Calculated properties

compound & symmetry & theory & interband ε2 (3 eV) & interband ε2 (5 eV) \\
\hline
YSc$_{2}$ZrS$_{4}$ & #10 & DFT-r2SCAN & 1.7 & 4.0 \\